Calculated properties

Crystal & Space group & Case & Functional & Remark & Result \\
\hline
Li$_{2}$CuAlAs$_{2}$ & #160 & under 10 GPa & DFT-PBE & - & electronic density of states near the Fermi level (within about 0.2 eV) 0.076 states/eV per atom \\
AgBGe & P63/mmc & - & SCAN & - & electronic density of states near the Fermi level (within about 0.2 eV) 0.139 states/eV per atom \\
GeCuTe$_{2}$ & #123 & - & DFT-PBE & doubtful & electronic density of states near the Fermi level (within about 0.2 eV) 0.562 states/eV per atom; average band velocity magnitude at E$_{F}$ 5.577 10⁵ m/s \\
Fe$_{4}$PtNi$_{3}$ & #12 & - & DFT-PBE & - & electronic density of states near the Fermi level (within about 0.2 eV) 0.640 states/eV per atom; spin polarization near E$_{F}$ -47.55 %; highest spin magnetic moment among all atomic sites 2.732 μ_B \\